Compound, Symmetry, Case, Theory, Atomic volume [A^3/atom]
PtCo₅Pd₂, "P3m1, trigonal", -, DFT-LDA, 11.9
Fe₂Co₃Ni₃, "P4mm, tetragonal", -, SevenNet-l3i5 (machine-learned potential), 11.1
MgCr2S4, Fd-3m, -, PET-OMat-S (machine-learned potential), 19.0
lanthanum yttrium oxide, "C2/m, monoclinic", "biaxial ε_∥ = -2%, (001) plane", r2SCAN meta-GGA, 14.6